HSE06 gives sodium niobate in Cc, monoclinic a computed energy band gap of 5.23 eV. In the lab, NaNbO3 (Pbcm) shows a band gap of 3.26 eV.
HSE06 predicts that AcThO₂N in P-3m1, trigonal has a computed energy band gap of 3.23 eV.
HSEsol predicts that Mg₈Cd₈Zn₁₅SnTe₃₂ in P-4, tetragonal has a computed energy band gap of 1.21 eV.
HSE06 gives TlBO₃ in R-3c, rhombohedral a computed energy band gap of 2.22 eV.
GW (G₀W₀@r2SCAN) gives MgAl₄GeN₆ in P2₁, monoclinic (start: r²SCAN) a computed energy band gap of 5.39 eV.
r2SCAN predicts that Sc₂SnS₄ in P2/m, monoclinic has a computed energy band gap of 0.77 eV.
HSE06 predicts that CaZnS2 in Pna21 has a computed energy band gap of 3.91 eV.
r2SCAN predicts that SrCa₃Lu₈O₁₆ in Pm, monoclinic has a computed energy band gap of 4.05 eV.